{"compound": "monoclinic Np₃Cs₄Si₄O₁₇", "space_group": "C2/m, #12", "method": "r²SCAN", "electron effective mass for density of states calculations [mₑ]": 6.3, "CB effective density of states at 300 K [per cm³]": 4e+20, "energy separation to the next conduction band of the same spin [eV]": 0.78, "mh [mₑ]": 27, "valence band DOS mass [mₑ]": 9.5, "valence band effective density of states Nv at 300 K [per cm³]": 7.4e+20}
{"compound": "hexagonal AlNiDy₃S₇", "space_group": "P6₃, #173", "method": "r²SCAN", "electron effective mass for density of states calculations [mₑ]": 6.4, "CB effective density of states at 300 K [per cm³]": 4.1e+20, "energy separation to the next conduction band of the same spin [eV]": 0.00, "mh [mₑ]": 2.3, "valence band DOS mass [mₑ]": 6.2, "valence band effective density of states Nv at 300 K [per cm³]": 3.9e+20}
{"compound": "rhombohedral FeBi₂CaO₆", "space_group": "R3, #146", "method": "r2SCAN+U", "electron effective mass for density of states calculations [mₑ]": 12, "CB effective density of states at 300 K [per cm³]": 1e+21, "energy separation to the next conduction band of the same spin [eV]": 1.75, "mh [mₑ]": 8.5, "valence band DOS mass [mₑ]": 12, "valence band effective density of states Nv at 300 K [per cm³]": 1e+21}
{"compound": "rhombohedral BiRbTeSe", "space_group": "R3m, #160", "method": "r2SCAN+rVV10", "electron effective mass for density of states calculations [mₑ]": 0.26, "CB effective density of states at 300 K [per cm³]": 3.3e+18, "CB1–CB2 separation [eV]": 1.04, "mh [mₑ]": 1.4, "valence band DOS mass [mₑ]": 6.5, "valence band effective density of states Nv at 300 K [per cm³]": 4.2e+20}
{"compound": "farringtonite Mg₃P₂O₈", "space_group": "P2₁/c, #14", "method": "r²SCAN", "electron effective mass for density of states calculations [mₑ]": 0.51, "CB effective density of states at 300 K [per cm³]": 9.1e+18, "CB1–CB2 separation [eV]": 2.14, "mh [mₑ]": 6.8, "valence band DOS mass [mₑ]": 13, "valence band effective density of states Nv at 300 K [per cm³]": 1.1e+21}
{"compound": "C10H13Cl2NO4", "space_group": "P-1", "method": "r2SCAN+rVV10", "electron effective mass for density of states calculations [mₑ]": 9.8, "CB effective density of states at 300 K [per cm³]": 7.7e+20, "CB1–CB2 separation [eV]": 0.01, "mh [mₑ]": 5.1, "valence band DOS mass [mₑ]": 4.9, "valence band effective density of states Nv at 300 K [per cm³]": 2.8e+20}
{"compound": "Mn4(P4O13)(PO4)(P2O7)", "space_group": "P-1", "method": "r2SCAN+U", "electron effective mass for density of states calculations [mₑ]": 3.4, "CB effective density of states at 300 K [per cm³]": 1.6e+20, "energy separation to the next conduction band of the same spin [eV]": 0.05, "energy of the opposite-spin conduction band minimum above the CBM [eV]": 1.28, "mh [mₑ]": 4.1, "valence band DOS mass [mₑ]": 2.9}
{"compound": "triclinic C₁₆H₁₅NO₃", "space_group": "P1̄, #2", "method": "r2SCAN+rVV10", "electron effective mass for density of states calculations [mₑ]": 11, "CB effective density of states at 300 K [per cm³]": 9.4e+20, "CB1–CB2 separation [eV]": 0.00, "mh [mₑ]": 36, "valence band DOS mass [mₑ]": 13, "valence band effective density of states Nv at 300 K [per cm³]": 1.2e+21}
{"compound": "trigonal C₆H₁₀O₃", "space_group": "P3₂, #145", "method": "r2SCAN+rVV10", "electron effective mass for density of states calculations [mₑ]": 3.8, "CB effective density of states at 300 K [per cm³]": 1.8e+20, "CB1–CB2 separation [eV]": 0.04, "mh [mₑ]": 19, "valence band DOS mass [mₑ]": 9.7, "valence band effective density of states Nv at 300 K [per cm³]": 7.6e+20}
{"compound": "C19H18O2", "space_group": "Cc", "method": "r2SCAN+rVV10", "electron effective mass for density of states calculations [mₑ]": 6.4, "CB effective density of states at 300 K [per cm³]": 4.1e+20, "CB1–CB2 separation [eV]": 0.01, "mh [mₑ]": 10, "valence band DOS mass [mₑ]": 8.7, "valence band effective density of states Nv at 300 K [per cm³]": 6.4e+20}
{"compound": "tetragonal HfFeSbO₆", "space_group": "P4₂nm, #102", "method": "r2SCAN+U", "electron effective mass for density of states calculations [mₑ]": 7.5, "CB effective density of states at 300 K [per cm³]": 5.2e+20, "energy separation to the next conduction band of the same spin [eV]": 0.11, "mh [mₑ]": 1.9, "valence band DOS mass [mₑ]": 1.8, "valence band effective density of states Nv at 300 K [per cm³]": 6.3e+19}
{"compound": "Rb6Ba4Cu12Se13", "space_group": "Im-3", "method": "r2SCAN+rVV10", "electron effective mass for density of states calculations [mₑ]": 0.21, "CB effective density of states at 300 K [per cm³]": 2.4e+18, "CB1–CB2 separation [eV]": 1.29, "mh [mₑ]": 4.2, "valence band DOS mass [mₑ]": 6.2, "valence band effective density of states Nv at 300 K [per cm³]": 3.9e+20}
{"compound": "trigonal CuPtCsH₆", "space_group": "P312, #149", "method": "r²SCAN", "electron effective mass for density of states calculations [mₑ]": 1.4, "CB effective density of states at 300 K [per cm³]": 4.1e+19, "CB1–CB2 separation [eV]": 2.11, "mh [mₑ]": 0.88, "valence band DOS mass [mₑ]": 1.8, "valence band effective density of states Nv at 300 K [per cm³]": 6.2e+19}
{"compound": "Gd2FeSbO7", "space_group": "Imma", "method": "r2SCAN+U", "electron effective mass for density of states calculations [mₑ]": 2.6, "CB effective density of states at 300 K [per cm³]": 1e+20, "energy separation to the next conduction band of the same spin [eV]": 0.26, "mh [mₑ]": 2.7, "valence band DOS mass [mₑ]": 5.0, "valence band effective density of states Nv at 300 K [per cm³]": 2.8e+20}
{"compound": "monoclinic PuAg₂Cs₃Cl₈", "space_group": "C2/m, #12", "method": "r2SCAN+rVV10", "electron effective mass for density of states calculations [mₑ]": 7.7, "CB effective density of states at 300 K [per cm³]": 5.4e+20, "energy separation to the next conduction band of the same spin [eV]": 0.09, "energy of the opposite-spin conduction band minimum above the CBM [eV]": 1.58, "valence band DOS mass [mₑ]": 20, "valence band effective density of states Nv at 300 K [per cm³]": 2.2e+21}
{"compound": "monoclinic PuZn₂Br₈", "space_group": "C2/m, #12", "method": "r2SCAN+rVV10", "electron effective mass for density of states calculations [mₑ]": 9.6, "CB effective density of states at 300 K [per cm³]": 7.5e+20, "energy separation to the next conduction band of the same spin [eV]": 0.27, "mh [mₑ]": 2.0, "valence band DOS mass [mₑ]": 2.9, "valence band effective density of states Nv at 300 K [per cm³]": 1.2e+20}
{"compound": "C14H10Au2CuN6", "space_group": "P21/c", "method": "r2SCAN+rVV10", "electron effective mass for density of states calculations [mₑ]": 13, "CB effective density of states at 300 K [per cm³]": 1.2e+21, "energy separation to the next conduction band of the same spin [eV]": 0.00, "energy of the opposite-spin conduction band minimum above the CBM [eV]": 1.32, "valence band DOS mass [mₑ]": 17, "valence band effective density of states Nv at 300 K [per cm³]": 1.7e+21}
{"compound": "Zr15VO32", "space_group": "P1", "method": "r2SCAN+U", "electron effective mass for density of states calculations [mₑ]": 9.7, "CB effective density of states at 300 K [per cm³]": 7.6e+20, "energy separation to the next conduction band of the same spin [eV]": 0.08, "energy of the opposite-spin conduction band minimum above the CBM [eV]": 0.72, "valence band DOS mass [mₑ]": 10, "valence band effective density of states Nv at 300 K [per cm³]": 8.3e+20}
{"compound": "monoclinic SnThIn₂Te₄", "space_group": "P2/m, #10", "method": "r2SCAN+rVV10", "electron effective mass for density of states calculations [mₑ]": 2.5, "CB effective density of states at 300 K [per cm³]": 9.8e+19, "CB1–CB2 separation [eV]": 0.16, "mh [mₑ]": 0.24, "valence band DOS mass [mₑ]": 0.39, "valence band effective density of states Nv at 300 K [per cm³]": 6.1e+18}
{"compound": "orthorhombic RuSr₂KO₅", "space_group": "Immm, #71", "method": "r²SCAN", "electron effective mass for density of states calculations [mₑ]": 11, "CB effective density of states at 300 K [per cm³]": 8.9e+20, "energy separation to the next conduction band of the same spin [eV]": 0.00, "mh [mₑ]": 6.7, "valence band DOS mass [mₑ]": 11, "valence band effective density of states Nv at 300 K [per cm³]": 9.1e+20}
{"compound": "orthorhombic La₃AsO₇", "space_group": "Cmcm, #63", "method": "r²SCAN", "electron effective mass for density of states calculations [mₑ]": 0.78, "CB effective density of states at 300 K [per cm³]": 1.7e+19, "CB1–CB2 separation [eV]": 1.34, "mh [mₑ]": 6.5, "valence band DOS mass [mₑ]": 8.9, "valence band effective density of states Nv at 300 K [per cm³]": 6.6e+20}
{"compound": "hexagonal AuRbF₂", "space_group": "P6₃/mmc, #194", "method": "r²SCAN", "electron effective mass for density of states calculations [mₑ]": 1.2, "CB effective density of states at 300 K [per cm³]": 3.4e+19, "CB1–CB2 separation [eV]": 0.49, "mh [mₑ]": 3.3, "valence band DOS mass [mₑ]": 12, "valence band effective density of states Nv at 300 K [per cm³]": 1.1e+21}
{"compound": "cubic MgB₁₂", "space_group": "Fm3̄m, #225", "method": "r²SCAN", "electron effective mass for density of states calculations [mₑ]": 1.2, "CB effective density of states at 300 K [per cm³]": 3.1e+19, "CB1–CB2 separation [eV]": 0.00, "mh [mₑ]": 0.39, "valence band DOS mass [mₑ]": 0.61, "valence band effective density of states Nv at 300 K [per cm³]": 1.2e+19}
{"compound": "Tl2PbMgO6", "space_group": "R3", "method": "r²SCAN", "electron effective mass for density of states calculations [mₑ]": 0.14, "CB effective density of states at 300 K [per cm³]": 1.3e+18, "CB1–CB2 separation [eV]": 3.26, "mh [mₑ]": 3.5, "valence band DOS mass [mₑ]": 7.6, "valence band effective density of states Nv at 300 K [per cm³]": 5.2e+20}
{"compound": "monoclinic IrCoCa₃O₆", "space_group": "C2/c, #15", "method": "r2SCAN+U", "electron effective mass for density of states calculations [mₑ]": 21, "CB effective density of states at 300 K [per cm³]": 2.4e+21, "energy separation to the next conduction band of the same spin [eV]": 0.00, "mh [mₑ]": 8.6, "valence band DOS mass [mₑ]": 7.1, "valence band effective density of states Nv at 300 K [per cm³]": 4.7e+20}
{"compound": "triclinic C₁₁H₁₄N₂OS", "space_group": "P1̄, #2", "method": "r2SCAN+rVV10", "electron effective mass for density of states calculations [mₑ]": 10, "CB effective density of states at 300 K [per cm³]": 8.5e+20, "CB1–CB2 separation [eV]": 0.04, "mh [mₑ]": 8.5, "valence band DOS mass [mₑ]": 7.1, "valence band effective density of states Nv at 300 K [per cm³]": 4.8e+20}
{"compound": "orthorhombic Tb₂O₅C", "space_group": "Cmcm, #63", "method": "r²SCAN", "electron effective mass for density of states calculations [mₑ]": 1.8, "CB effective density of states at 300 K [per cm³]": 6.2e+19, "CB1–CB2 separation [eV]": 0.00, "mh [mₑ]": 1.7, "valence band DOS mass [mₑ]": 2.9, "valence band effective density of states Nv at 300 K [per cm³]": 1.2e+20}
{"compound": "rhombohedral CuBa₂O₂Br", "space_group": "R3̄m, #166", "method": "r2SCAN+rVV10", "electron effective mass for density of states calculations [mₑ]": 2.4, "CB effective density of states at 300 K [per cm³]": 9.2e+19, "CB1–CB2 separation [eV]": 1.25, "mh [mₑ]": 12, "valence band DOS mass [mₑ]": 22, "valence band effective density of states Nv at 300 K [per cm³]": 2.5e+21}
{"compound": "trigonal NiMgNaIO₆", "space_group": "P312, #149", "method": "r²SCAN", "electron effective mass for density of states calculations [mₑ]": 0.57, "CB effective density of states at 300 K [per cm³]": 1.1e+19, "energy separation to the next conduction band of the same spin [eV]": 0.87, "mh [mₑ]": 16, "valence band DOS mass [mₑ]": 15, "valence band effective density of states Nv at 300 K [per cm³]": 1.5e+21}
{"compound": "triclinic C₂₂H₁₄F₂", "space_group": "P1̄, #2", "method": "r2SCAN+rVV10", "electron effective mass for density of states calculations [mₑ]": 5.6, "CB effective density of states at 300 K [per cm³]": 3.3e+20, "CB1–CB2 separation [eV]": 0.00, "mh [mₑ]": 17, "valence band DOS mass [mₑ]": 9.2, "valence band effective density of states Nv at 300 K [per cm³]": 7e+20}
{"compound": "monoclinic HfCoKS₃", "space_group": "P2₁/m, #11", "method": "r²SCAN", "electron effective mass for density of states calculations [mₑ]": 0.94, "CB effective density of states at 300 K [per cm³]": 2.3e+19, "energy separation to the next conduction band of the same spin [eV]": 0.30, "mh [mₑ]": 4.3, "valence band DOS mass [mₑ]": 8.3, "valence band effective density of states Nv at 300 K [per cm³]": 6e+20}
{"compound": "monoclinic NpCaK₂Te₄", "space_group": "P2/m, #10", "method": "r2SCAN+rVV10", "electron effective mass for density of states calculations [mₑ]": 7.9, "CB effective density of states at 300 K [per cm³]": 5.6e+20, "energy separation to the next conduction band of the same spin [eV]": 0.00, "mh [mₑ]": 1.1, "valence band DOS mass [mₑ]": 1.5, "valence band effective density of states Nv at 300 K [per cm³]": 4.5e+19}